Simulation summary

SrBe4ZrO7 (P6_3mc, #186); DFT-r2SCAN; magnetization M: 0.00 μB per atom
Li2PdAg2 (P4/mmm, #123); rev-vdW-DF2; magnetization M: 0.00 μB per atom
HgIn2SnP4 (I-4); DFT-HSE06; magnetization M: 0.00 μB per atom
post-perovskite CaTiO3 (Cmcm); DFT-r2SCAN; magnetization M: 0.00 μB per atom
RaSr2PbTe4 (Pmmm, #47); DFT-r2SCAN; magnetization M: 0.00 μB per atom
cubic spinel ZnAl2S4; DFT-HSE06; magnetization M: 0.00 μB per atom
WReB (Ima2, #46); DFT-r2SCAN; magnetization M: 0.00 μB per atom
Ti5O9 (C2/m, #12); DFT-r2SCAN; magnetization M: 0.00 μB per atom
Na5Al(PO4)2F2 (P-3, #147); DFT-r2SCAN; magnetization M: 0.00 μB per atom
InGaN2 (Pmc21); r2SCAN+rVV10; magnetization M: 0.00 μB per atom
LiAsSe2 (R-3m, #166); r2SCAN+rVV10; magnetization M: 0.00 μB per atom
Al4GeTe (P4/nmm); r2SCAN+rVV10; magnetization M: 0.00 μB per atom
In2Si3TeO12 (P2, #3); DFT-HSE06; magnetization M: 0.00 μB per atom
TmB3O6 (Ibam, #72); DFT-r2SCAN (remark: 4f moments left out); magnetization M: 0.00 μB per atom
AgZn2Al (R3m, #160); DFT-r2SCAN; magnetization M: 0.00 μB per atom
InGaAlSb3 (Imm2); r2SCAN+rVV10; magnetization M: 0.00 μB per atom